First-principles data

When adsorbed N2O on clean NiAl(110) (coverage 1.08 per nm², intact) is calculated with r2SCAN+rVV10 (remark: this method missed its lab check; at best metastable, as a reacted form is lower in r2SCAN+rVV10), the adsorption energy, negative when adsorption is favourable is -1.37 eV.
When a Ga atom (neighbours O at 1.84, 1.86, 1.88, 2.00 and 2.24 Å; nearest metal In at 2.83 Å) in amorphous InGaZnO_x (In/Ga/Zn molar ratio 2/2/1) (defect-free, quenched sample 1) is calculated with HSE06 ΔSCF on r2SCAN geometries (remark: not checked against measurements; a learned potential made the glass), the Ga 2p XPS binding energy shift vs. the mean over Ga atoms in the defect-free film is -0.09 eV.
We ran PW6B95-D3(BJ)//ωB97X-D3(BJ) on the abstraction reaction Ga(C2H5)3 + OH → Ga(C2H4)(C2H5)2 + H2O in the gas phase (remark: the same calculation in ωB97M-V missed its lab check on activation energies; the saddle lies below the separated products) and found that its doublet TS enthalpy relative to isolated reactants (T = 298 K) is -125.3 kJ mol⁻¹.
We ran rev-vdW-DF2 on the reaction Co(CO)3(NO)(g) + 9/2 SiH2I2(g) → CoSi2(s) + 5/2 SiI2(g) + 3 CO(g) + NH3(g) + H2O(g) + 4 HI(g) (remark: this method missed its lab check, putting depositions too far uphill) and found that its reaction energy without zero-point or thermal corrections is 3.64 eV, its Gibbs free energy of reaction at 200 °C and 1 bar partial pressure of each gas is -0.23 eV, its Gibbs free energy of reaction at 300 °C and 1 bar partial pressure of each gas is -1.03 eV and its Gibbs free energy of reaction at 400 °C and 1 bar partial pressure of each gas is -1.82 eV.
We ran optB88-vdW//rev-vdW-DF2 on adsorbed CH3CH2CHC on N/Ti-terminated TiN(100) (remark: the same calculation in rev-vdW-DF2 missed its lab check) and found that its formation energy w.r.t. CH4(g) + H2(g) is 4.25 eV.
When La7Pt3 (space group P6_3mc) is calculated with r2SCAN meta-GGA, the lattice parameter a is 10.349 Å and the unit cell dimension c is 6.620 Å.
We ran ωB97X-D3(BJ) on gaseous Te(vinyl)2 (name: divinyltellurium) and found that its Te–C distance (center to ligand) is 2.087 Å and its ∠C–Te–C is 95 °.
When Cr on Si's site in Si2N2O (space group Cmc21) (in its lowest form at each charge) is calculated with HSE06 hybrid DFT (remark: the supercell may bias an open shell's anisotropy; not checked against measurements), the formation energy change ΔE_form at the VBM for defect charge -2 and a -1.5% hydrostatic change in cell volume is 208 meV, the formation energy change ΔE_form at the VBM for defect charge -2 and a +1.5% hydrostatic change in cell volume is -212 meV, the strain-induced shift in formation energy under -2% in-plane biaxial strain on (001), q = -2, EF = E_VBM is 510 meV, the strain-induced shift in formation energy under +2% in-plane biaxial strain on (001), q = -2, EF = E_VBM is -569 meV, the ΔEf (q = -2, EF = E_VBM) at -1% strain under uniaxial stress along [100] is 126 meV and the ΔEf (q = -2, EF = E_VBM) at +1% strain under uniaxial stress along [100] is -145 meV.
When a Cl atom (bonded to 3 W of the surface) of the adsorbed product of the step MoOCl4 → MoOCl3* + Cl* on clean W(110) (coverage 0.88 per nm²) is calculated with PBEsol ΔSCF on r2SCAN+rVV10 geometries (remark: its lab check passed, but had no case like this; not fully relaxed in its magnetic state; the product may have lower forms), the Cl 2p3/2 core-level binding energy (CLBE, Fermi-level reference, aligned to one measured peak) is 199.63 eV.
When the reaction Si2H6* → 2 SiH3* on Ni/Si-terminated NiSi(111) is calculated with RPBE//rev-vdW-DF2, the transition-state level on the energy profile, with the gas-phase reactant as zero is 1.00 eV.
We ran GGA-PBEsol on polar orthorhombic (Pca21) Hf0.5Zr0.5O2 with Al on 6.25% of the cation sites and compensating vacancies on 1.56% of the O sites ((001) film at -1% biaxial strain, one quasi-random Hf15Zr15Al2O63 cell, uniform polarization reversal through the tetragonal structure) (remark: not checked against measurements; the tetragonal structure is distorted) and found that its ferroelectric switching energy barrier is 51.4 meV per formula unit, its end-point energy difference of the switching path (final minus initial) at fixed dopant arrangement is 37.2 meV per formula unit and its Ps = ΔP/2 along the c axis is 48.3 μC/cm².
When Mg adatom on free-standing 1H-TaS2 monolayer with a Ta monovacancy (where it lands) is calculated with rev-vdW-DF2, the Bader charge of Mg is 1.64 e, the site-projected moment of Mg (Hirshfeld scheme) is 0.00 μ_B, the total magnetic moment is 0 μ_B, the closest Mg–S distance is 2.59 Å and the closest Mg–Ta distance is 3.30 Å.
When an O atom (neighbours Ga at 1.91 Å (which has 5 O), Zn at 2.11 Å (4 O), In at 2.12 Å (6 O), In at 2.44 Å (6 O)) in a-InGaZnO4 (defect-free, quenched sample 7, 1 eV broadening, energy scale calibrated to ZnO's measured peak) is calculated with r2SCAN with a full core hole (remark: not checked against measurements; a learned potential made the glass), the O K-edge XAS peak cross-section (1st of 3 peaks) is 1.05 Mb, the maximum cross-section σ_max of O K-edge absorption peak 2 of 3 is 1.00 Mb and the O K-edge NEXAFS cross section at the 3rd of 3 maxima is 0.26 Mb.
When the gas-phase dissociation SiH2(OMe2) → SiH(OMe2) + H is calculated with CCSD(T)//ωB97X-D3(BJ) (remark: not checked against measurements), the D_0 is 3.31 eV.
When GaN (wurtzite), Mg content 12.5% and Hf content 12.5% of cation sites (stress-free, one quasi-random Ga36Mg6Hf6N48 cell) is calculated with r2SCAN+rVV10, the effective coordination number around N is 3.9 and the mean bond length around N is 1.974 Å.
We ran r2SCAN+rVV10 on Rh_5 cluster on monolayer MoSe2 (lowest heaped or upright form) and found that its minimum Rh–Rh distance within the cluster is 2.39 Å, its shortest distance to a surface Se atom is 2.28 Å, its qB(cluster) is 0.14 e, its total Hirshfeld spin moment of the cluster is 0.9 μ_B and its adhesion energy from a single-point free-cluster reference at the supported geometry (positive if bound) is 5.40 eV.
We ran rev-vdW-DF2//r2SCAN+rVV10 on Hf(NO3)4 adsorbed on a full inhibitor layer of acetylacetone (enol) (bound by Hacac + NH2* → C5H7O2* + NH3; 3.4 per nm²) on NH2/NH-terminated amorphous Si3N4 (4.3 NH2/nm², 4.3 NH/nm²) (1.16 nm² cell) (remark: not checked against measurements; one patch of a glass that a learned potential made; the slab has a lower form) and found that its E_ads of the molecule (negative = bound) is -1.44 eV.
We ran ωB97M-V//ωB97X-D3(BJ) on gas-phase negative ion formation via e⁻ + IrCl3Br → IrCl3 + Br⁻ (remark: not checked against measurements; a ground state's spin is unsure) and found that its thermodynamic energy threshold E_thr at 0 K is -1.71 eV.
We ran r2SCAN + T-matrix and Boltzmann transport on Mo on Zn's site in wurtzite ZnO (space group P63mc) (charge +4, no free-carrier scattering, averaged over directions) (remark: this method missed its lab check on dopants that give free carriers; the defect's scattering is probably a little low; the change in the bonds probably reaches beyond the atoms calculated; rough, as a distortion around the defect is nearly unstable) and found that its n_defect for a 10% reduction in κL at room temperature is 2.3e+18 cm⁻³ and its n_defect for a 50% reduction in κL at room temperature is 4.4e+19 cm⁻³.
When a-HfO2/a-InGa3Zn2O8 interface with a nearby oxygen vacancy (2.0 Å into the amorphous HfO2 from interface 2, at a site bonded to 3 Hf) is calculated with TASK (remark: one site in one model; one charge is only metastable; a charge may be bound only by the small cell; the same calculation in HSE06 missed its lab check), the (+1/0) charge transition level above the VBM of amorphous InGa3Zn2O8 is 3.52 eV.
We ran r2SCAN + Boltzmann transport with a constant mean free path on ZrGa2 (space group Cmmm) (r2SCAN structure, axes a < c < b) (remark: this method missed its lab check) and found that its single-band carrier concentration at 295 K from the absolute value of the mean RH is 1.54 ×10²² cm⁻³ and its Hall mobility per nanometre of carrier mean free path (T = 295 K) is 2.22 cm²/Vs.
We ran r2SCAN-D4//ωB97X-D3(BJ) on gas-phase negative ion formation via e⁻ + MoI5 → MoI4 + I⁻ (remark: not checked against measurements) and found that its thermodynamic energy threshold E_thr at 0 K is -2.30 eV.
When the reaction O-TiCl3* + H2O → O-TiCl2(OH)* + HCl (co-reactant's ligand exchange; following O-H* + TiCl4 → O-TiCl3* + HCl; the grafted Ti is bonded to one O and one OH of the surface) on hydroxylated anatase TiO2(001) with 4.7×10¹⁴ cm⁻² terminal OH groups (1.28 nm² cell) is calculated with transition-state theory on HSE06-D3(BJ)//r2SCAN+rVV10 (remark: r2SCAN+rVV10 missed its lab check on barriers; a higher saddle may lie on the way; the barrier may be largely the molecule's release from another site), the log10 of the reaction rate per free site in s⁻¹ from the gas at 1 Torr and 200 °C is 1.6, the log10 of the reaction rate per free site in s⁻¹ from the gas at 1 Torr and 300 °C is 1.7, the log10 of the reaction rate per free site in s⁻¹ from the gas at 1 Torr and 400 °C is 1.7, the log10 k_ads→TS (k in s⁻¹) at 100 °C is 0.5, the log10 k_ads→TS (k in s⁻¹) at 200 °C is 3.0 and the log10 k_ads→TS (k in s⁻¹) at 300 °C is 4.6.
We ran CCSD(T)//ωB97X-D3(BJ) on the splitting of a free MoOS2 molecule into neutral MoS2 and O fragments (remark: not checked against measurements; some of this molecule's thresholds have a large triples correction) and found that its D_0 is 5.98 eV.